{"compound": "Al3AgZr3Si2", "space_group": "#189", "method": "PBEsol", "remark": "doubtful", "phonon-induced electrical resistivity parallel to the basal plane at 300 K [μΩ-cm]": 263.1, "phonon-limited electrical resistivity ρ_c at 300 K [μΩ-cm]": 230.2, "λ_e-ph": 1.202, "mean free path l_e of conduction electrons at 300 K [nm]": 1.789}
{"compound": "InTaS2", "space_group": "#187", "system": "uniaxial strain ε = +2.4% along [0001]", "method": "r2SCAN", "remark": "doubtful: two programs disagree under PBEsol", "phonon-induced electrical resistivity parallel to the basal plane at 300 K [μΩ-cm]": 36.86, "λ_e-ph": 0.626}
{"compound": "GaMo2C MAX phase", "space_group": "#194", "method": "r2SCAN", "phonon-induced electrical resistivity parallel to the basal plane at 300 K [μΩ-cm]": 25.11, "phonon-limited electrical resistivity ρ_c at 300 K [μΩ-cm]": 73.91, "λ_e-ph": 0.872, "mean free path l_e of conduction electrons at 300 K [nm]": 3.188}
{"compound": "NbTaV", "space_group": "#156", "method": "r2SCAN", "phonon-induced electrical resistivity parallel to the basal plane at 300 K [μΩ-cm]": 43.05, "phonon-limited electrical resistivity ρ_c at 300 K [μΩ-cm]": 37.77, "λ_e-ph": 1.350, "mean free path l_e of conduction electrons at 300 K [nm]": 1.632}
{"compound": "TiZr2In", "space_group": "#123", "method": "r2SCAN", "phonon-induced electrical resistivity parallel to the basal plane at 300 K [μΩ-cm]": 43.75, "phonon-limited electrical resistivity ρ_c at 300 K [μΩ-cm]": 78.82, "λ_e-ph": 0.943, "mean free path l_e of conduction electrons at 300 K [nm]": 3.066}
{"compound": "Sc2GeTe", "space_group": "#166", "method": "r2SCAN", "remark": "doubtful", "phonon-induced electrical resistivity parallel to the basal plane at 300 K [μΩ-cm]": 25.22, "phonon-limited electrical resistivity ρ_c at 300 K [μΩ-cm]": 26.69, "λ_e-ph": 0.101, "mean free path l_e of conduction electrons at 300 K [nm]": 23.69}
{"compound": "InPdAuLa", "space_group": "#160", "method": "r2SCAN", "phonon-induced electrical resistivity parallel to the basal plane at 300 K [μΩ-cm]": 27.09, "phonon-limited electrical resistivity ρ_c at 300 K [μΩ-cm]": 78.86, "λ_e-ph": 0.848, "mean free path l_e of conduction electrons at 300 K [nm]": 4.413}
{"compound": "TiNbC2", "space_group": "#123", "method": "r2SCAN", "phonon-induced electrical resistivity parallel to the basal plane at 300 K [μΩ-cm]": 18.77, "phonon-limited electrical resistivity ρ_c at 300 K [μΩ-cm]": 16.75, "λ_e-ph": 0.575, "mean free path l_e of conduction electrons at 300 K [nm]": 5.668}
{"compound": "Ga2Zn2Mg2Sr", "space_group": "#166", "method": "r2SCAN", "phonon-induced electrical resistivity parallel to the basal plane at 300 K [μΩ-cm]": 13.23, "phonon-limited electrical resistivity ρ_c at 300 K [μΩ-cm]": 43.25, "λ_e-ph": 0.299, "mean free path l_e of conduction electrons at 300 K [nm]": 12.84}
{"compound": "HfTiAgCu", "space_group": "P4mm", "method": "r2SCAN", "phonon-induced electrical resistivity parallel to the basal plane at 300 K [μΩ-cm]": 17.32, "phonon-limited electrical resistivity ρ_c at 300 K [μΩ-cm]": 25.03, "λ_e-ph": 0.284, "mean free path l_e of conduction electrons at 300 K [nm]": 7.005}
{"compound": "Hf2TaN2", "space_group": "R-3m", "method": "PBEsol", "phonon-induced electrical resistivity parallel to the basal plane at 300 K [μΩ-cm]": 53.68, "phonon-limited electrical resistivity ρ_c at 300 K [μΩ-cm]": 19.64, "λ_e-ph": 0.725, "mean free path l_e of conduction electrons at 300 K [nm]": 3.811}
{"compound": "WPtRu", "space_group": "P4/nmm", "method": "PBEsol", "remark": "doubtful", "phonon-induced electrical resistivity parallel to the basal plane at 300 K [μΩ-cm]": 8.586}
{"compound": "Pt5TiP", "space_group": "#123", "system": "constrained to the ScPt5P lattice", "method": "PBEsol", "phonon-induced electrical resistivity parallel to the basal plane at 300 K [μΩ-cm]": 60.88, "phonon-limited electrical resistivity ρ_c at 300 K [μΩ-cm]": 97.77, "λ_e-ph": 0.423, "mean free path l_e of conduction electrons at 300 K [nm]": 3.261}
{"compound": "IrNbP", "space_group": "#189", "method": "r2SCAN", "phonon-induced electrical resistivity parallel to the basal plane at 300 K [μΩ-cm]": 217.6, "phonon-limited electrical resistivity ρ_c at 300 K [μΩ-cm]": 185.4, "λ_e-ph": 0.906, "mean free path l_e of conduction electrons at 300 K [nm]": 1.832}
{"compound": "Cu5InTe", "space_group": "P4/mmm", "method": "r2SCAN", "phonon-induced electrical resistivity parallel to the basal plane at 300 K [μΩ-cm]": 13.40, "phonon-limited electrical resistivity ρ_c at 300 K [μΩ-cm]": 26.10, "λ_e-ph": 0.277, "mean free path l_e of conduction electrons at 300 K [nm]": 12.42}
{"compound": "TiW2B2", "space_group": "#127", "method": "r2SCAN", "phonon-induced electrical resistivity parallel to the basal plane at 300 K [μΩ-cm]": 16.19, "phonon-limited electrical resistivity ρ_c at 300 K [μΩ-cm]": 11.45, "λ_e-ph": 0.178, "mean free path l_e of conduction electrons at 300 K [nm]": 16.12}
{"compound": "Ru2GeZn", "space_group": "#123", "method": "r2SCAN", "phonon-induced electrical resistivity parallel to the basal plane at 300 K [μΩ-cm]": 15.87, "phonon-limited electrical resistivity ρ_c at 300 K [μΩ-cm]": 18.77, "λ_e-ph": 0.678, "mean free path l_e of conduction electrons at 300 K [nm]": 4.312}
{"compound": "Zr4Au", "space_group": "I4/mmm", "method": "r2SCAN", "phonon-induced electrical resistivity parallel to the basal plane at 300 K [μΩ-cm]": 64.12, "phonon-limited electrical resistivity ρ_c at 300 K [μΩ-cm]": 90.70, "λ_e-ph": 0.714, "mean free path l_e of conduction electrons at 300 K [nm]": 2.949}
{"compound": "AlZn3Li2", "space_group": "#166", "method": "r2SCAN", "phonon-induced electrical resistivity parallel to the basal plane at 300 K [μΩ-cm]": 12.18, "phonon-limited electrical resistivity ρ_c at 300 K [μΩ-cm]": 11.42, "λ_e-ph": 0.380, "mean free path l_e of conduction electrons at 300 K [nm]": 11.96}
{"compound": "HfTiCN", "space_group": "#119", "method": "r2SCAN", "phonon-induced electrical resistivity parallel to the basal plane at 300 K [μΩ-cm]": 17.67, "phonon-limited electrical resistivity ρ_c at 300 K [μΩ-cm]": 28.60, "λ_e-ph": 0.478, "mean free path l_e of conduction electrons at 300 K [nm]": 6.139}
{"compound": "Mg3ZnSr3Si2", "space_group": "#189", "system": "constrained to the Sr3ZnAl3Si2 lattice", "method": "PBEsol", "phonon-induced electrical resistivity parallel to the basal plane at 300 K [μΩ-cm]": 63.54, "phonon-limited electrical resistivity ρ_c at 300 K [μΩ-cm]": 46.45, "λ_e-ph": 0.349, "mean free path l_e of conduction electrons at 300 K [nm]": 5.409}
{"compound": "ZrSe", "space_group": "#194", "method": "PBEsol", "phonon-induced electrical resistivity parallel to the basal plane at 300 K [μΩ-cm]": 28.76, "phonon-limited electrical resistivity ρ_c at 300 K [μΩ-cm]": 26.06, "mean free path l_e of conduction electrons at 300 K [nm]": 10.08}
{"compound": "Pt3Ag", "space_group": "P4/mmm", "method": "PBEsol", "phonon-induced electrical resistivity parallel to the basal plane at 300 K [μΩ-cm]": 12.29, "phonon-limited electrical resistivity ρ_c at 300 K [μΩ-cm]": 21.05, "λ_e-ph": 0.484, "mean free path l_e of conduction electrons at 300 K [nm]": 5.977}
{"compound": "CuSr2Ge", "space_group": "#160", "method": "r2SCAN", "phonon-induced electrical resistivity parallel to the basal plane at 300 K [μΩ-cm]": 32.72, "phonon-limited electrical resistivity ρ_c at 300 K [μΩ-cm]": 680.0, "λ_e-ph": 0.365, "mean free path l_e of conduction electrons at 300 K [nm]": 5.965}